Calculated properties

[LDA] GaBN2 in C2/m, with the lattice vectors of AlBN2: calculated band gap = 2.36 eV
[optB88-vdW] MgGeBi2 in P4/mmm, with the lattice vectors of MgSnBi2: calculated band gap = 0.00 eV